compound & symmetry & case & theory & electron effective mass m* [m₀] \\
\hline
Li2Ta2Se3S & P3m1 & - & DFT (LDA) & 0.45 \\
Bi4S3Te3 & Cm & - & r2SCAN+D4 & 0.24 \\
LiLa₂AgO₂S₂ & P4̄m2, no. 115 & - & DFT (LDA) & 0.38 \\
LiSeAsS & Cm, no. 8 & (100) in-plane biaxial strain of +1%, no out-of-plane cell relaxation & DFT-PBEsol & 0.10 \\